Computed values

Si: silicon with 1 As and 3 Si added, in charge state +2, structure 73aafb
functional: PBEsol
energy referenced to the starting point: -0.52 eV